Calculated properties

## CrIr3 [Pmmn, orthorhombic]
HSE06 results
remark: doubtful: it includes the strain energy of another functional's geometry
enthalpy of formation: 0.1 eV per atom

## Hf4CoBi2 [I4/mcm, tetragonal], (101) face, slab thickness = 11.5 Å
r2SCAN+rVV10 results
vacuum work function: 3.6 eV

## In3AlN3As [Pm, monoclinic], C at the As position, site fraction 1/4
MACE-MPA-0 (machine-learned potential) results
ΔE_sub: 1.0 eV

## Mg2ZnCdS4 [Cm, monoclinic]
HSE06 results
theoretical band gap: 3.4 eV

## BiSbOS2 [Cmme], As substituting for S (4-fold site), 1 in 12
DD-RSH-CAM results
largest single-site spin moment (m_max): 0.099 μ_B

## ScPtGa [P-6m2, hexagonal], neutral antisite Ga on the Pt sublattice, 36-site supercell, all Δμ = 0 relative to the elemental phases
PET-OMAD-S (machine-learned potential) results
ΔEf: 0.8 eV

## Sc4RuZnGa2 [R-3m, rhombohedral], Au at the Ru position, site fraction 1/4
r2SCAN+D3(BJ)-ATM results
ΔE_sub: -0.3 eV

## Ir14PtAl3 [Pm, monoclinic], far configuration
SG4 results
remark: doubtful: it includes the strain energy of another functional's geometry
energy change ΔE on forming the pair from isolated defects: 0.165 eV